Computed values

Q: What does LDA give for thenardite (Na$_2$SO$_4$) (+2% uniaxial strain along [100])?
A: The longest Na bond length in the first coordination shell is 2.440 angstrom and the mean lateral strain ε$_{lat}$ is -0.526 %.

Q: What does GGA-PBE give for natrite (Na$_2$CO$_3$) (+2.4% biaxial strain in the (001) plane)?
A: The longest Na bond length in the first coordination shell is 2.790 angstrom and the perpendicular strain ε$_⊥$ along the (001) normal is -2.183 %.

Q: What does GGA-PBE give for triclinic NaHZnP$_2$O$_7$ (P$\bar{1}$) (-1.5% uniaxial strain along [100])?
A: The longest Na bond length in the first coordination shell is 2.843 angstrom and the mean lateral strain ε$_{lat}$ is 0.623 %.